A surface Mo atom (bonded to 10 Mo, and to 2 C of the adsorbate; level with the adsorbate-free surface's top heavy atom; one of 2 alike) beside the adsorbed product of the step W(CO)5* → W(CO)4* + CO* (earlier: W(CO)6 dissociates at its bond to CO) on adsorbate-free Mo (110) facet (surface coverage 0.89 nm⁻²) was studied in PBEsol ΔSCF on r2SCAN+rVV10 geometries (remark: its lab check passed, but had no case like this; the product may have lower forms), where its Fermi-referenced Mo 3d5/2 XPS binding energy calibrated to a single measured peak equals 227.59 eV and its Mo 3d5/2 binding energy shift relative to the substrate peak equals -0.31 eV.